{"compound": "WMoO6", "space_group": "P4/n", "system": "+1.5% biaxial strain in the (001) plane", "method": "GGA-PBE", "unit cell dimension a [angstrom]": 5.358, "c [angstrom]": 8.095, "D_calc [g/cm^3]": 5.372, "⟨dNN⟩ [angstrom]": 1.826, "minimum distance from W to its nearest neighbors [angstrom]": 1.751, "d_max from W to its first coordination shell [angstrom]": 1.921}